DFT results

With HSE06 on r2SCAN+rVV10 geometries, we obtain for an isolated TiO2(100) slab of 2 cation planes built from the α-PbO2-like Pbcn phase (pristine surface, indexed using lattice parameters 4.5, 5.5 and 4.9 Å) (remark: not checked against measurements; the film left that phase as it relaxed, and what it became depends on the search; these methods wrongly put other TiO2 phases below rutile) an energy relative to the bulk rutile (P42/mnm) phase of 979.0 meV per cation.